a-InGaZnO<sub>4</sub> obtained at a quenching rate of 270 K ps⁻¹, O atom (neighbours Zn at 1.95 Å (which has 4 O), In at 2.10 Å (5 O), In at 2.20 Å (6 O); H at 2.30 Å; 2.3 Å from the defect) at interstitial H (charge 0; as H on metal; nearest metals Zn at 1.8 Å, Zn at 2.0 Å, In at 2.3 Å, Ga at 2.7 Å and Ga at 3.1 Å) | LAK on r2SCAN geometries (remark: a learned potential made the glass; this form is never the stable one in HSE06) | spin-up minus spin-down s-electron count in the atomic PAW sphere 0.006 electrons | spin-up minus spin-down p occupancy of the atom's PAW sphere 0.198 electrons